First-principles data

| formula | space group | theory | result |
|---|---|---|---|
| diiron nickel tetraoxide | I212121, No. 24 | LDA+U, by the generalised Bloch theorem | gain of a spin spiral over the lowest collinear order, by the generalised Bloch theorem 8.7 meV per magnetic atom |
| inverse Heusler SnNiMn2 | - | LDA, by the generalised Bloch theorem | gain of a spin spiral over the lowest collinear order, by the generalised Bloch theorem 0.0 meV per magnetic atom |
| InMnF3 | P213, No. 198 | LDA+U, by the generalised Bloch theorem | gain of a spin spiral over the lowest collinear order, by the generalised Bloch theorem 1.3 meV per magnetic atom; period of the spin spiral, by the generalised Bloch theorem 21 Å |
| CrMnBO4 | Pnma, No. 62 | LDA+U, by the generalised Bloch theorem | gain of a spin spiral over the lowest collinear order, by the generalised Bloch theorem 0.0 meV per magnetic atom |
| Mo8O21 | R-3m, No. 166 | LDA+U, by the generalised Bloch theorem | gain of a spin spiral over the lowest collinear order, by the generalised Bloch theorem 14.8 meV per magnetic atom; period of the spin spiral, by the generalised Bloch theorem 17 Å |